{"formula": "gaseous NH2I", "case": "name: iodoamine", "xc": "binary-encounter-Bethe (BEB) theory on G0W0 levels//ωB97X-D3(BJ)", "remark": "not checked against measurements", "σ_ion (total, electron impact, 10 eV) [Å²]": 0.112, "σ_ion (total, electron impact, 12 eV) [Å²]": 0.847, "σ_ion (total, electron impact, 15 eV) [Å²]": 2.15, "σ_ion (total, electron impact, 20 eV) [Å²]": 4.05, "σ_ion (total, electron impact, 30 eV) [Å²]": 6.45, "σ_ion (total, electron impact, 50 eV) [Å²]": 8.05}
{"formula": "S-doped 2H-MoTe2 (P63/mmc) with 2.08% of Te sites substituted (5.4×10²⁰ cm⁻³)", "case": "layered bulk, neutral dopants in a periodic supercell, undoped r2SCAN+rVV10 lattice parameters, without SOC", "xc": "HSE06 on r²SCAN+rVV10 geometries", "remark": "not checked against measurements", "ΔE_V on doping (host-core aligned) [eV]": 0.018, "band-unfolding weight of the VBM state [%]": 99, "fraction of the valence band edge state on sulfur [%]": 0.9, "dopant-induced CB edge shift (host-core reference) [eV]": 0.014, "unfolded spectral weight of the conduction band minimum [%]": 96, "S contribution to the conduction band minimum [%]": 0.3}
{"formula": "amorphous oxide of Ga and Zn in the atomic ratio 1:5", "case": "Zn atom (bonded to 4 O; 1.96 Å from the defect) at an O vacancy (charge +2; the missing O was bonded to 4 Zn; nearest metals Zn at 2.0 Å, Zn at 2.2 Å, Zn at 2.6 Å, Zn at 2.9 Å and Zn at 3.3 Å)", "xc": "HSE06 on r²SCAN geometries", "remark": "such values missed their lab check; a learned potential made the glass", "⁶⁷Zn NMR quadrupolar coupling parameter C_Q [MHz]": -15.0}
{"formula": "initially bare Rh(111), after adsorbing 1.3 N per nm²", "case": "reaction NH3(g) → N(surface) + 3/2 H2(g), 0.75 nm² cell", "xc": "rev-vdW-DF2//r²SCAN+rVV10", "remark": "r2SCAN+rVV10 missed its lab check; its electronic state is in doubt; r2SCAN+rVV10's magnetism here may be an artefact", "average ΔE of reaction over the coverage range from zero to the present coverage [eV]": 0.35}
{"formula": "WOCl4* → WOCl3* + Cl* on O-precovered, Si-terminated tetragonal WSi2(112) (12.1 O/nm²)", "case": "periodic surface cell of 1.24 square nanometres", "xc": "r²SCAN+rVV10//rev-vdW-DF2", "remark": "this method puts whole depositions too far uphill; the surface itself rearranges; it may split as it lands; the layer rearranges into a higher form than its reference, and a lower one may exist; an adsorbed state may be short-lived; may include a further rebuilding of the surface", "reaction energy relative to isolated adsorbed species, without coadsorbate interactions [eV]": 0.07}
{"formula": "amorphous oxide of In and Zn in the atomic ratio 1:2", "case": "O atom (bonded to 1 In and 3 Zn; 2.90 Å from the defect) at an O vacancy holding one H (charge -1; as H on metal; the missing O was bonded to 3 In and 2 Zn; nearest metals In at 1.8 Å, Zn at 2.1 Å, In at 2.3 Å, In at 2.8 Å and Zn at 2.9 Å)", "xc": "r²SCAN", "remark": "not checked against measurements; a learned potential made the glass; it may ionize in a larger cell; metals trap two of the electrons, and in HSE06 such forms are almost never as stable as charge +1; without the cell's charged background, about 0.2 eV higher per unit of positive charge; with the core hole its sign may differ", "O 1s BE shift (initial state only) vs. mean O BE of the defect-free film [eV]": 0.39, "change in the atom's initial-state O 1s binding energy on introducing the defect [eV]": 0.32}
{"formula": "MgZn3Se4", "sg": "P-43m", "case": "point defect Ga_Mg, atomically ordered alloy", "xc": "r²SCAN with HSE06 band edges", "remark": "a further charge may be stable; this method missed its lab check", "q_max (stable charge states) [e]": 1, "q_min (lowest stable charge state) [e]": 0.00}
{"formula": "4H-silicon carbide", "case": "point defect Be_Si, 4H polytype, charge -1, Cs symmetry, local vibrational mode: the 2nd highest of 3, mainly a stretch of C-Be, in a phonon gap", "xc": "r²SCAN", "remark": "its lab check passed, but had no case like this", "harmonic vibrational frequency [cm⁻¹]": 705}
{"formula": "dimer-reconstructed Si(100)-(2×1) surface with each dimer atom capped by one F", "case": "etch step (*Si)2(*SiF)SiF + Cl(g) → (*Si)2SiClF + *SiF• (Cl• breaking the Si-Si dimer bond), in-plane supercell area: 1.18 nm2", "xc": "HSE06-D3(BJ)//r²SCAN+rVV10 with a ωB97M-V cluster correction", "remark": "not checked against measurements; without the halogen atom's spin-orbit coupling", "reaction energy referenced to the separated reactants [eV]": -2.21}
{"formula": "clean (-111)-oriented monoclinic HfO2 surface", "case": "surface Hf atom (bonded to 6 O and H; 1.4 Å below the adsorbate-free surface's top heavy atom) beside intact adsorbed SiH3(NiPr2), adsorbate coverage of 0.76 per nm²", "xc": "r²SCAN ΔSCF on r²SCAN+rVV10 geometries", "remark": "its lab check passed, but had no case like this; at best metastable, as a reacted form is lower; less sure for a transition metal in a compound", "Hf 4f7/2 CLS relative to the substrate component [eV]": -0.01, "Hf 4f7/2 BE shift from the substrate line (initial-state part only) [eV]": 0.03, "final-state (screening) contribution to the Hf 4f7/2 binding energy shift from the substrate line [eV]": -0.04}
{"formula": "γ-InSe (R3m) doped with Cd on 6.25% of the In sites (1.1×10²¹ cm⁻³)", "case": "no SOC, bulk layered, periodic neutral dopants at the undoped r2SCAN+rVV10 lattice constants, 3m site beside 3 Se and 1 In, lower half of the layer in z", "xc": "HSE06 on r²SCAN+rVV10 geometries", "remark": "not checked against measurements; another form is close in energy, and other methods may prefer it; unreliable, as the coarse k-mesh may polarize the carriers falsely", "exchange splitting of the valence band maximum (minority minus majority spin) [eV]": 0.277, "CBM spin splitting (minority − majority) [eV]": 0.023}
{"formula": "reaction MoH2Cp2* → MoH2(cyclo[CCHCHCHCH])(Cp)* + H* on Mo(110) precovered with 10.3 CO per nm²", "case": "periodic surface cell of 1.75 square nanometres", "xc": "harmonic transition-state theory on r²SCAN+rVV10//rev-vdW-DF2", "remark": "the same calculation in rev-vdW-DF2 missed its lab check on clean surfaces' barriers; an adsorbate's ring lies on the surface, and has nearly left its metal; an adsorbed state may be short-lived; the barrier may be far too high, as the path may not begin at the reactant's lowest pose; may be too fast, as any rise to the separated fragments isn't counted", "log10 of the rate constant of the forward reaction in s⁻¹ at 200 °C": 1.4, "log10 of the rate constant of the forward reaction in s⁻¹ at 300 °C": 3.6, "log10 of the rate constant of the forward reaction in s⁻¹ at 400 °C": 5.1}